Calculated properties

| Formula | Symmetry | Case | Method | Remark | Result |
|---|---|---|---|---|---|
| interstitial hydrogen near the SiO2/Si(110) heterointerface | - | depth 4.4 Å in amorphous SiO2 measured from interface 1, 1 O bonds in the +1 charge state, 1 Si bonds in the -1 charge state, EF at VBM(Si), chemical potential from isolated H2 | r2SCAN meta-GGA | one site in one model; its depth differs with its charge; not checked against measurements | E_f (q = +1) 1.11 eV |
| the reactant complex of the gas-phase abstraction TaF5 + GeH3 → TaF4 + GeH3F | - | doublet | r2SCAN-D4//ωB97X-D3(BJ) | not checked against measurements; strong spin-orbit coupling is left out | ΔH(298 K) relative to separated reactants -21.4 kJ/mol |
| zinc-blende ZnSe | F-43m | Zn-site Pb (Pb_Zn), charge 0, atom: Zn with 4 Se at 2.43 to 2.46 Å, 4.1 Å from the defect | PBEsol ΔSCF on r2SCAN geometries | such values missed their lab check, which had only other elements | ΔBE(Zn 2p) vs. defect-free bulk -0.01 eV |
| the gas-phase ligand exchange Ti(CH3)Cl3 + SiH2I2 → TiCl3I + SiH2ICH3 | - | - | CCSD(T)//ωB97X-D3(BJ) | not checked against measurements; its basis overbinds saddles with such heavy atoms, so the barrier is probably too low | Δ‡H at 298 K (singlet PES, referenced to separated reactants) 98.8 kJ/mol |
| reaction of the HF2⁻ anion with Zr(OH)F2–OZr(OH)3 (model compound for ZrO2) that cleaves the Zr–O linkage in water | - | 3 added explicit waters, c(etchant) = 1 mol/L, via initial addition of the new group to the metal | PBE0-D3(BJ)/SMD//B3LYP-D4 | this method missed its lab check; the metal has fewer neighbors than in many solids, so may react far more easily than its film; the metal may hold too few waters; ωB97M-V's barriers on metals are below measured ones; forms with a further bridge, which can be much lower, were left out | activation free energy at 25 °C (largest rise from the reactants or any earlier minimum) 46.3 kJ/mol; log10 of the Eyring rate constant per bond (s⁻¹) at 25 °C and 1 M etchant 4.7 |
| reaction Mo(PhMe)* → Mo* + PhMe* on Mo(110) | - | - | harmonic transition-state theory on r2SCAN+rVV10//rev-vdW-DF2 | the same calculation in rev-vdW-DF2 missed its lab check on barriers; an adsorbate's ring lies on the surface, and has nearly left its metal | log10 of the forward rate constant in s⁻¹ at 200 °C 7.9; log10 of the forward rate constant in s⁻¹ at 300 °C 8.8; log10 of the forward rate constant in s⁻¹ at 400 °C 9.5 |
| (V_O + 2H) defect near the interface of HfO2 with the Ge(001) substrate | - | d = 0.4 Å from interface 1 (upper Ge(001)/a-HfO2 interface) into amorphous HfO2 | r2SCAN meta-GGA | one site in one model; one charge is only metastable; includes a wider rearrangement of the stack; the same calculation in HSE06 missed its lab check | (+1/0) charge transition level above the Ge VBM -0.15 eV |
| gas-phase ligand exchange W((CH3)3CN)2(N(CH3)2)2 + SiH2Cl2 → W((CH3)3CN)2(N(CH3)2)Cl + SiH2ClN(CH3)2 | - | - | PW6B95-D3(BJ)//ωB97X-D3(BJ) | not checked against measurements | enthalpy change of the reaction at 298 K -48.6 kJ/mol |
| hexagonal palladium silicide | P-62m | Fe2P-type, uniaxial tension along [10-10], other stress components relaxed | r2SCAN meta-GGA | past the first instability in r2SCAN | lowest vibrational frequency of a small supercell strained 5% in tension (rigid translations removed, imaginary shown as negative) -0.57 THz; lowest vibrational frequency of a small supercell strained 7.5% in tension (rigid translations removed, imaginary shown as negative) -0.99 THz; lowest vibrational frequency of a small supercell strained 12.5% in tension (rigid translations removed, imaginary shown as negative) -0.89 THz; lowest vibrational frequency of a small supercell strained 20% in tension (rigid translations removed, imaginary shown as negative) -0.55 THz; lowest vibrational frequency of a small supercell strained 30% in tension (rigid translations removed, imaginary shown as negative) -1.33 THz; lowest vibrational frequency of a small supercell strained 47.5% in tension (rigid translations removed, imaginary shown as negative) -1.88 THz |
| perovskite (SrTiO3)_8 containing 1 substitutional Pb at Sr positions | - | zero applied stress | GGA-PBEsol | not checked against measurements | ΔE vs. 0.875 SrTiO3 (perovskite) + 0.125 PbTiO3 (perovskite) 7.2 meV per formula unit |
| reaction Zr(CH3)CpCl2* + H* → ZrCpCl2* + CH4* on Al-terminated D023-ZrAl3(110) | - | - | RPBE//rev-vdW-DF2 | this method puts whole depositions too far uphill | energy of reaction with all species adsorbed separately -1.03 eV |
| InGaZnO4 with an amorphous structure | - | Zn atom (with a share of the trapped electrons; neighbours O at 1.95 and 1.97 Å; H at 1.61 Å; nearest metal In at 2.63 Å; 1.61 Å from the defect) at an O vacancy holding one H (charge -1; as H on metal; the missing O was bonded to 2 In and 2 Zn; nearest metals Zn at 1.8 Å, Zn at 2.0 Å, In at 2.1 Å, In at 2.6 Å and Zn at 3.8 Å) | HSE06 on r2SCAN geometries | such values missed their lab check; a learned potential made the glass; it may ionize in a larger cell; metals trap two of the electrons, and in HSE06 such forms are almost never as stable as charge +1 | ⁶⁷Zn quadrupole coupling constant (C_Q) 29.3 MHz; quadrupole asymmetry parameter η 0.35 |
| monoclinic hafnium dioxide | P2_1/c | O-site Br (Br_O), charge +2, spin 1/2, on the O site with 3 Hf at a mean 2.08 Å, about C1 symmetry, nucleus: O with 3 Hf at 2.04 to 2.15 Å, 2.64 Å from the atom with the most spin | r2SCAN on HSE06 geometries | this charge is never the stable one | e²qQ/h for ¹⁷O -0.76 MHz; integrated spin magnetization in the atom's Voronoi volume 0.043 electrons |
| bare MgO(100) | - | intact adsorbed Ti(OiPr)4, coverage 0.57 per nm² | r2SCAN on r2SCAN+rVV10 geometries | - | vacuum level (VL) shift due to the adsorbate, referenced to the adsorbate-free surface -0.21 eV |
| m-zirconium oxide | - | O-site N paired with Zr-site Ga (N_O–Ga_Zr), charge -1, spin 1/2, on the O site with 3 Zr at a mean 2.09 Å, about C1 symmetry, nucleus: O with 3 Zr at 2.04 to 2.17 Å, 2.96 Å from the atom with the most spin | r2SCAN on HSE06 geometries | this charge is never the stable one; in a test radical the isotropic part was over 25% off the all-electron value | isotropic hyperfine parameter a for ¹⁷O -6.68 MHz; electron–nuclear dipolar coupling constant T for ¹⁷O (A∥ = A_iso + 2T) -4.16 MHz |
| α-Al2O3 | R-3c | C on O's site, net spin 0 μB at charge +4 and 1 μB at charge +3 | DD-r2SCAN | it has rearranged away from the named sites; the same atoms are lower as another defect; an unsure charge correction | transition level (+4/+3) above Ev 2.42 eV; transition level (+4/+3) below Ec 7.73 eV |
| reaction Co(acac)2* → Co(CH3C(O)CC(CH3)O)(acac)* + H* on Co/Si-terminated CoSi2(110) | - | acac: acetylacetonate | optB88-vdW//rev-vdW-DF2 | the same calculation in rev-vdW-DF2 missed its lab check | ETS − EIS, with the adsorbed reactant as initial state 1.30 eV; ETS − E(gas-phase reactant) -1.83 eV |
| the aqueous equilibrium [MoO2(C2H2O4)(C2O4)(OH)]⁻ + C2H2O4 ⇌ [MoO2(C2HO4)(C2H2O4)(C2O4)]⁻ + H2O | - | ligand, in any protonation state: oxalate | PBE0-D3(BJ)/SMD//B3LYP-D4 with 12 explicit outer waters | not checked against measurements, and ωB97M-V/SMD's mean absolute error on binding constants is 2.5 log units | log K at 25 °C -3.7 |
| β-Si3N4(10-10) with 4.5 NH2 and 4.5 NH per nm² | - | reaction N-H* + WF6 → N-WF5* + HF (first ligand exchange), 1.32 nm² cell | transition-state theory on HSE06-D3(BJ)//r2SCAN+rVV10 with a ωB97M-V cluster correction | r2SCAN+rVV10 missed its lab check on barriers; other bonds change too | log10 k for the surface reaction of the adsorbed reactant (k in s⁻¹, 400 °C) 6.5 |
| the first transition state in the aqueous oxidation of the Si-H bond of Si(SiH3)3-H (a cluster model of silicon) by H2O2 | - | 4 further explicit waters, etchant at 1 mol/L, multistep oxidation; at this point: Si-O forms and H transfer | B3LYP-D4/C-PCM | - | r(Si–H_leaving) 1.500 angstrom; magnitude of the imaginary vibrational frequency 380 cm-1; forming Si–O bond distance 1.988 angstrom; entering group–reaction centre–leaving group angle 78 ° |
| hydroxylated hexagonal La2O3(0001), with 10.0 OH per nm² | - | surface O atom (bonded to H and La, and to Al of the adsorbate; donating an H bond to O; 0.4 Å above the adsorbate-free surface's top heavy atom) beside the adsorbed product of the step O-H* + O-AlEt2* → (O)2AlEt* + C2H6 (earlier: AlEt3 monomer binds at O-H and loses Et as C2H6), coverage 0.83 per nm² | PBEsol ΔSCF on r2SCAN+rVV10 geometries | its lab check passed, but had no case like this; one of several forms of this termination; the surface is metastable, as it has a lower form; the substrate's O line converged slowly; the product may have lower forms; a little less sure, as it converged slowly | ΔEB(O 1s) relative to the substrate line 2.34 eV |
| TaN(100) (cubic, clean, distorted) | - | surface Ta atom (bonded to 5 N, and to F of the adsorbate; 0.6 Å below the adsorbate-free surface's top heavy atom; one of 2 alike) beside intact adsorbed BF3, coverage = 0.65/nm2 | RPBE ΔSCF on r2SCAN+rVV10 geometries | its lab check passed, but had no case like this; the thin slab distorts; the surface is metastable, as it has a lower form; the slab is probably too thin, so it may be 0.4 eV off | ΔEB(Ta 4f7/2) relative to the substrate line -0.09 eV |
| solid Mn(C5H5)(C3H2F2)(CO)2 (C3H2F2 has SMILES C=C=C(F)F) | - | molecular crystal, space group P-1, 2 formula units per primitive cell | rev-vdW-DF2 | - | d_avg(Mn–C) 2.044 angstrom; smallest intermolecular F–H separation 2.37 angstrom; smallest intermolecular F–C separation 3.00 angstrom; smallest intermolecular O–H separation 2.48 angstrom; smallest intermolecular Mn–F separation 4.15 angstrom |
| reaction Rh(Me-amd)(CO)2* → Rh(Me-amd)(CO)* + CO* on Rh(111) precovered with 15.9 Zn per nm² | - | 1.57 nm² cell, Me-amd: N,N'-dimethylacetamidinate | harmonic transition-state theory on r2SCAN+rVV10//rev-vdW-DF2 | the same calculation in rev-vdW-DF2 missed its lab check on clean surfaces' barriers; the barrier may be too high, as the path starts above the reactants' lowest state; the slab's lower magnetic state isn't used; may be too fast, as any rise to the separated fragments isn't counted | log10 of the forward rate constant in s⁻¹ at 200 °C 4.3; log10 of the forward rate constant in s⁻¹ at 300 °C 5.9; log10 of the forward rate constant in s⁻¹ at 400 °C 7.0; log₁₀ of the surface reaction probability per collision from the gas phase at 300 °C 0.0 |